Calculated properties

| Crystal | Space group | Case | Method | Net spin on the atom (in its Voronoi cell) [electrons] |
|---|---|---|---|---|
| diamond cubic Si | Fd-3m | nearest-neighbor Ge_Si–N_i pair, charge 0, spin 1/2, about Cs symmetry, nucleus: Ge with 4 Si at 2.41 to 2.49 Å, part of the defect, 3.98 Å from the atom with the most spin | r2SCAN on HSE06 geometries | 0.001 |